DFT results

Crystal  Space group  Case  Method  Remark  Result
ordered LaPt2Ga1.5Al0.5  No. 115  neutral Pt vacancy (site 2 of 3), 30 atoms per supercell  HISS  -  density of states within about 0.4 eV of the Fermi energy 0.491 states/eV per atom
MgSc2Au4Al  No. 166  neutral Mg vacancy, 32 atoms per supercell  HSE03  -  density of states within about 0.4 eV of the Fermi energy 0.389 states/eV per atom
Ca2Pt3PdAl4  No. 115  -  r²SCAN+D3(BJ)  -  density of states within about 0.4 eV of the Fermi energy 0.458 states/eV per atom
In3AlN3As  Pm  neutral In vacancy (site 3 of 3), 32-atom cell  LDA  -  density of states within about 0.4 eV of the Fermi energy 0.201 states/eV per atom
Y2Pd5Si2  P4/mmm  Bi substituting for Si, 1 in 8  r²SCAN+SOC  -  density of states within about 0.4 eV of the Fermi energy 0.322 states/eV per atom
Cr6N2AsP  No. 121  -  TM  doubtful: the cells may be in different spin or electronic states, so their differences needn't come from the stated change  density of states within about 0.4 eV of the Fermi energy 0.833 states/eV per atom; degree of spin polarisation around E_F -6.33 %; largest local magnetic moment (spin contribution) 1.001 μB
Ir4Ag3  No. 69  -  HSE06  -  density of states within about 0.4 eV of the Fermi energy 0.446 states/eV per atom
Ta2WMo5N8  P3m1  -  r²SCAN+rVV10  -  density of states within about 0.4 eV of the Fermi energy 0.344 states/eV per atom
Sr5RhAg2  No. 2  Ru-on-Rh substitution, 1 in every 4 substituted  HSEsol  -  density of states within about 0.4 eV of the Fermi energy 0.516 states/eV per atom
Ca8PdAu5  No. 82  neutral Au vacancy (site 1 of 2), 28 atoms per supercell  r²SCAN+rVV10  -  density of states within about 0.4 eV of the Fermi energy 0.535 states/eV per atom
Y2CSe  No. 194  -  PBEsol  -  density of states within about 0.4 eV of the Fermi energy 0.135 states/eV per atom
Ti2W2AlC3  No. 187  -  PBEsol  -  density of states within about 0.4 eV of the Fermi energy 0.507 states/eV per atom
MgLa3Al2  No. 123  Ni-on-Al substitution, 1 in every 8 substituted  OFR2  -  density of states within about 0.4 eV of the Fermi energy 0.799 states/eV per atom
TaVGe  No. 62  -  mBEEF  -  density of states within about 0.4 eV of the Fermi energy 0.430 states/eV per atom
Heusler FeCo2Ga  -  Sn-on-Fe substitution, 1 in every 8 substituted  r²SCAN+rVV10  -  density of states within about 0.4 eV of the Fermi energy 0.458 states/eV per atom; degree of spin polarisation around E_F -14.33 %; total spin magnetic moment of the cell 37.16 μB; largest local magnetic moment (spin contribution) 2.989 μB
Ta7VC8  P-1  Si substituting for C (site 4 of 4), 1 in 16  HISS  -  density of states within about 0.4 eV of the Fermi energy 0.243 states/eV per atom
Ag4BiSb  No. 216  -  HSE06  -  density of states within about 0.4 eV of the Fermi energy 0.330 states/eV per atom
Hf2Pt9Ga  No. 123  neutral Pt-on-Hf antisite defect, 24 atoms per supercell  N12  -  density of states within about 0.4 eV of the Fermi energy 0.755 states/eV per atom
ordered CoZnSn0.5Ge0.5  No. 38  -  MS-B86bl  -  density of states within about 0.4 eV of the Fermi energy 0.585 states/eV per atom
TiPd2Sb  No. 123  Ge-on-Sb substitution, 1 in every 8 substituted  r²SCAN+SOC  -  density of states within about 0.4 eV of the Fermi energy 0.694 states/eV per atom
RhAu2Zn3  No. 123  -  r²SCAN  -  density of states within about 0.4 eV of the Fermi energy 0.258 states/eV per atom
Sn3Te4  R-3m  As substituting for Sn (site 2 of 2), 1 in 12  rVV10  -  density of states within about 0.4 eV of the Fermi energy 0.534 states/eV per atom
Zn3Al2Si3N8  No. 6  C-on-N substitution (site 6 of 8), 1 in every 16 substituted  HSE06  -  density of states within about 0.4 eV of the Fermi energy 0.066 states/eV per atom
TaRhCo4  No. 216  Sc-on-Ta substitution, 1 in every 4 substituted  r²SCAN+rVV10  -  density of states within about 0.4 eV of the Fermi energy 1.000 states/eV per atom; degree of spin polarisation around E_F -57.63 %; total spin magnetic moment of the cell 28.53 μB; largest local magnetic moment (spin contribution) 1.875 μB
Ba5Al6  No. 187  Rb-on-Ba substitution (5-fold site), 1 in every 15 substituted  rev-vdW-DF2  -  density of states within about 0.4 eV of the Fermi energy 0.628 states/eV per atom
Au12Ge  No. 204  -  PBEsol+D3  -  density of states within about 0.4 eV of the Fermi energy 0.340 states/eV per atom
Mg4Ag2Cu  R-3m  neutral Mg vacancy (13-fold site), 28-atom cell  r²SCAN+SOC  -  density of states within about 0.4 eV of the Fermi energy 0.320 states/eV per atom
ordered Hf0.25Ti1.75N  No. 44  -  vdW-DF-C09  -  density of states within about 0.4 eV of the Fermi energy 0.505 states/eV per atom
ordered NbAs0.125P0.875  No. 38  -  optPBE-vdW  -  density of states within about 0.4 eV of the Fermi energy 0.302 states/eV per atom
CaGa4  No. 69  -  MS-PBEl  -  density of states within about 0.4 eV of the Fermi energy 0.229 states/eV per atom
D022 NbAl3  I4/mmm  Be substituting for Al (site 1 of 2), 6.67% Be  r²SCAN+rVV10  -  density of states within about 0.4 eV of the Fermi energy 0.224 states/eV per atom
LaAuZnAs2  No. 156  Ga-on-Zn substitution, 1 in every 9 substituted  r²SCAN+D3(BJ)-ATM+SOC  -  density of states within about 0.4 eV of the Fermi energy 0.143 states/eV per atom